According to r2SCAN+rVV10, KNaSO4 (P3m1) has a density of 2.79 g/cm³, a formation energy with respect to competing phases of 14 meV per atom and a cohesive energy per atom of 4.40 eV/atom.
At the r2SCAN level, WAl4 (Cm, No. 8) shows a density of 6.12 g/cm³, a formation energy with respect to competing phases of 34 meV per atom, a cohesive energy per atom of 4.62 eV/atom and an electronic density of states at the Fermi level N(E_F) of 0.33 per eV per atom. In the lab, it shows a density of 6.04 g/cm³ (X-ray).
At the r2SCAN+D4 level, Ac2Ge2Te (R-3m, No. 166) shows a density of 7.93 g/cm³, a formation energy with respect to competing phases of -2 meV per atom and an electronic density of states at the Fermi level N(E_F) of 0.37 per eV per atom.
According to r2SCAN, Bi4Al7CrO18 (P2, No. 3) has a density of 6.25 g/cm³, a formation energy with respect to competing phases of 0 meV per atom and a cohesive energy per atom of 5.55 eV/atom.
At the r2SCAN+rVV10 level, ZnGa2GeN4 (Pmn2_1, No. 31) shows a density of 6.14 g/cm³, a formation energy with respect to competing phases of -2 meV per atom and a cohesive energy per atom of 4.43 eV/atom.
According to r2SCAN, HfMn6Sn6 (P6/mmm, No. 191) has a density of 8.34 g/cm³, a formation energy with respect to competing phases of 13 meV per atom, a cohesive energy per atom of 3.58 eV/atom and an electronic density of states at the Fermi level N(E_F) of 0.77 per eV per atom.
According to r2SCAN, BaCu2GeSe4 (P3121) has a density of 5.42 g/cm³, a formation energy with respect to competing phases of 6 meV per atom and a cohesive energy per atom of 3.83 eV/atom. In experiments on BaCu2GeSe4 (trigonal, P31), the density is 5.451 g/cm³ (from X-ray cell).
At the r2SCAN+rVV10 level, bismuth oxysulfide (Bi2O2S) (Pnnm, No. 58) shows a density of 9.06 g/cm³, a formation energy with respect to competing phases of -45 meV per atom and a cohesive energy per atom of 3.86 eV/atom.
According to r2SCAN, Ni2GeSi (P2_1/m, No. 11) has a density of 7.18 g/cm³, a formation energy with respect to competing phases of 33 meV per atom, a cohesive energy per atom of 4.83 eV/atom and an electronic density of states at the Fermi level N(E_F) of 0.27 per eV per atom.
According to r2SCAN, Hf6Os7Al16 (Fm-3m, No. 225) has a density of 10.21 g/cm³, a formation energy with respect to competing phases of 45 meV per atom, a cohesive energy per atom of 5.85 eV/atom and an electronic density of states at the Fermi level N(E_F) of 0.53 per eV per atom.
According to r2SCAN, Zr3Al2N (P4132) (no spin) has a density of 5.64 g/cm³, a cohesive energy per atom of 5.81 eV/atom and an electronic density of states at the Fermi level N(E_F) of 0.775 per eV per atom.
At the r2SCAN level, Ba3Sb2O (Pbam, No. 55) shows a density of 5.43 g/cm³, a formation energy with respect to competing phases of -22 meV per atom and a cohesive energy per atom of 4.10 eV/atom.
According to r2SCAN, Nd3Co13B2 (P6/mmm, No. 191) has a density of 8.48 g/cm³, a formation energy with respect to competing phases of 66 meV per atom and an electronic density of states at the Fermi level N(E_F) of 0.89 per eV per atom.
At the r2SCAN level, Ba3SrRe2O9 (P-3m1) shows a density of 7.60 g/cm³, a formation energy with respect to competing phases of 22 meV per atom, a cohesive energy per atom of 5.76 eV/atom and an electronic density of states at the Fermi level N(E_F) of 0.11 per eV per atom.
At the r2SCAN+rVV10 level, Cu2TeS (P-4m2, No. 115) shows a density of 5.85 g/cm³, a formation energy with respect to competing phases of 4 meV per atom, a cohesive energy per atom of 3.64 eV/atom and an electronic density of states at the Fermi level N(E_F) of 0.55 per eV per atom.
At the r2SCAN level, Pd5Al6 (Immm, No. 71) shows a density of 7.01 g/cm³, a formation energy with respect to competing phases of 43 meV per atom, a cohesive energy per atom of 4.65 eV/atom and an electronic density of states at the Fermi level N(E_F) of 0.30 per eV per atom.
At the r2SCAN level, antiperovskite Mn3RhN shows a density of 7.73 g/cm³, a formation energy with respect to competing phases of -20 meV per atom, a cohesive energy per atom of 4.50 eV/atom and an electronic density of states at the Fermi level N(E_F) of 0.39 per eV per atom.
According to r2SCAN, CaLaCrTiO6 (Cm, No. 8) has a density of 5.43 g/cm³, a formation energy with respect to competing phases of 5 meV per atom and a cohesive energy per atom of 6.43 eV/atom.
At the r2SCAN level, Mg2Zr4O (C2/m, No. 12) shows a density of 5.14 g/cm³, a formation energy with respect to competing phases of 111 meV per atom, a cohesive energy per atom of 4.90 eV/atom and an electronic density of states at the Fermi level N(E_F) of 0.79 per eV per atom.
At the r2SCAN level, Sc5O5N (C2/m, No. 12) shows a density of 4.14 g/cm³, a formation energy with respect to competing phases of 47 meV per atom, a cohesive energy per atom of 6.85 eV/atom and an electronic density of states at the Fermi level N(E_F) of 0.25 per eV per atom.
According to r2SCAN, calcite-type ScBO3 (R-3c) has a density of 3.44 g/cm³, a formation energy with respect to competing phases of -18 meV per atom and a cohesive energy per atom of 7.02 eV/atom. Measurements on it find a density of 3.45 g/cm³ (calcite type).
According to r2SCAN, α-Na2PtO3 (C2/c) has a density of 7.16 g/cm³, a formation energy with respect to competing phases of 6 meV per atom and a cohesive energy per atom of 4.06 eV/atom.
At the r2SCAN+rVV10 level, NaAuP (Cmce) shows a density of 6.53 g/cm³, a formation energy with respect to competing phases of 32 meV per atom and a cohesive energy per atom of 3.22 eV/atom.
At the revTPSS level, Fe2TiIn (Fm-3m) shows a density of 8.48 g/cm³ and an electronic density of states at the Fermi level N(E_F) of 0.85 per eV per atom.
According to r2SCAN+rVV10, KMgBi (P4/nmm, No. 129) has a density of 4.57 g/cm³, a formation energy with respect to competing phases of -153 meV per atom and a cohesive energy per atom of 2.38 eV/atom.
According to r2SCAN, hexagonal InGaO3 has a density of 6.71 g/cm³, a formation energy with respect to competing phases of -2 meV per atom and a cohesive energy per atom of 4.72 eV/atom.
At the r2SCAN level, Sc5Ti3N8 (R-3m, No. 166) shows a density of 4.73 g/cm³, a formation energy with respect to competing phases of 4 meV per atom, a cohesive energy per atom of 6.62 eV/atom and an electronic density of states at the Fermi level N(E_F) of 0.27 per eV per atom.
At the r2SCAN+rVV10 level, Nd2HgO4 (C2/m) shows a density of 7.96 g/cm³ and a formation energy with respect to competing phases of -65 meV per atom.
According to r2SCAN, AuTlSb (Pna21) has a density of 10.80 g/cm³, a formation energy with respect to competing phases of -14 meV per atom, a cohesive energy per atom of 2.80 eV/atom and an electronic density of states at the Fermi level N(E_F) of 0.17 per eV per atom.
At the r2SCAN+rVV10 level, CaAs2O6 (P-31m) shows a density of 4.64 g/cm³, a formation energy with respect to competing phases of -84 meV per atom and a cohesive energy per atom of 4.83 eV/atom.
According to r2SCAN, Y3GaO6 (R-3, No. 148) (non-spin-polarized) has a density of 5.34 g/cm³ and a cohesive energy per atom of 6.63 eV/atom.
According to r2SCAN, LaPd3S4 (Pm-3n, No. 223) has a density of 6.28 g/cm³, a formation energy with respect to competing phases of -40 meV per atom, a cohesive energy per atom of 4.63 eV/atom and an electronic density of states at the Fermi level N(E_F) of 0.44 per eV per atom.